Calculated properties

* ScTiO3 (R-3): r²SCAN+U total magnetic moment per atom 0.00 μB/atom